Calculated properties

1. orthorhombic SnSr₃Se₄ (#25): r2SCAN+rVV10 formation enthalpy -1.89 eV atom⁻¹
2. rhombohedral CuSiAsS (#160): DFT (r2SCAN) root-mean-square displacement of copper along the c axis at 298 K 0.108 angstrom, root-mean-square displacement of copper perpendicular to the c axis at 298 K 0.114 angstrom, root-mean-square displacement of silicon along the c axis at 298 K 0.084 angstrom, root-mean-square displacement of silicon perpendicular to the c axis at 298 K 0.081 angstrom, root-mean-square displacement of arsenic along the c axis at 298 K 0.080 angstrom, root-mean-square displacement of arsenic perpendicular to the c axis at 298 K 0.079 angstrom
3. tetragonal TaIrO₄ (#109), T = 600 K: DFT (r2SCAN) phonon frequency at 50% of cumulative κ_lat (grain size 100 nm) 90 1/cm, phonon frequency at 90% of cumulative κ_lat (grain size 100 nm) 253 1/cm
4. orthorhombic DyAlO₃ (dysprosium orthoaluminate) (#62): DFT (r2SCAN) O rms vibrational amplitude per axis at 0 K 5.1 pm, O rms vibrational amplitude per axis at room temperature 6.5 pm, Al rms vibrational amplitude per axis at 0 K 4.1 pm, Al rms vibrational amplitude per axis at room temperature 5.5 pm, Dy rms vibrational amplitude per axis at 0 K 3.0 pm, Dy rms vibrational amplitude per axis at room temperature 6.0 pm
5. monoclinic Cu₃CaBa₂F₁₄ (#15): DFT (r2SCAN) F_vib including zero-point energy at 50 K 48 meV per atom, F_vib including zero-point energy at 100 K 45 meV per atom, F_vib including zero-point energy at 200 K 32 meV per atom, F_vib including zero-point energy at 298 K 10 meV per atom, F_vib including zero-point energy at 600 K -98 meV per atom, F_vib including zero-point energy at 1000 K -299 meV per atom
6. rhombohedral gallium(III) fluoride, negative charge carriers (e⁻): r2SCAN + spin-orbit coupling thermoelectric power (TEP) at room temperature with doping of 1e+18 per cubic centimetre -407 μV/K, thermoelectric power (TEP) at room temperature with doping of 1e+19 per cubic centimetre -216 μV/K, thermoelectric power (TEP) at room temperature with doping of 1e+20 per cubic centimetre -70 μV/K
7. rhombohedral BaCO₃ (barium carbonate) (#160): DFT (r2SCAN) mean onsite force constant of the barium atoms 101 N/m, mean onsite force constant of the carbon atoms 878 N/m, mean onsite force constant of the oxygen atoms 368 N/m
8. bixbyite indium sesquioxide (#206): DFT (r2SCAN) electronic dielectric constant 4.32, ionic permittivity 6.22, refractive index (RI) 2.08, birefringence 0.000, optical reflectivity at photon energies below Eg 0.123, clamped-ion polarisability 8.22 Å³ per formula unit; vs observed: electronic permittivity = 4.08 (single crystal), refractive index = 2.08 (cubic, Tl2O3 type, at 589.3 nm)
9. ilmenite-type magnesium metagermanate (#148): DFT (r2SCAN) ωLO,max 758 1/cm
10. tetragonal Ga₂Se₅ (#87): r2SCAN+rVV10 dNN(Ga–Se) 2.43 angstrom, first-neighbor distance r(Se–Se) 2.67 angstrom
11. monoclinic RhSi (rhodium monosilicide) (#14): DFT (r2SCAN) rms displacement of Rh along the a axis at 298 K 0.059 angstrom, RMS atomic displacement (Rh, b axis, 298 K) 0.057 angstrom, root-mean-square displacement of rhodium along the c axis at 298 K 0.062 angstrom, rms displacement of Si along the a axis at 298 K 0.066 angstrom, RMS atomic displacement (Si, b axis, 298 K) 0.063 angstrom, root-mean-square displacement of silicon along the c axis at 298 K 0.073 angstrom
12. monoclinic SnI₂ (stannous iodide) (#12): r2SCAN+rVV10 and r2SCAN wavenumber of the most intense infrared band 69 1/cm, intensity of the strongest IR band 186 km/mol, combined IR intensity of all vibrational modes 654 km/mol, ωLO,max 142 1/cm
13. rhombohedral Sb₂TeS₂ (#166): r2SCAN and r2SCAN+rVV10 (remark: has imaginary modes) electronic dielectric constant 20.6, refractive index (RI) 4.54, birefringence 1.600, optical reflectivity at photon energies below Eg 0.409, clamped-ion polarisability 27.9 Å³ per formula unit, ωLO,max 241 1/cm
14. rhombohedral CoCuO₃ (#148), T = 600 K: r2SCAN+U κL along a 15 W/(m K), κ_lat (b axis) 15 W/(m K), lattice thermal conductivity along the c axis 16 W/(m K)
15. cubic Co₂Nb₃Si (#227): DFT (r2SCAN) (remark: without LO-TO splitting) maximum zone-center phonon frequency (no LO-TO splitting) 401 1/cm
16. cubic Cd₇HgTe₈ (#216): HSE06 + spin-orbit coupling intrinsic S at 600 K -568 μV/K, intrinsic S at 900 K -370 μV/K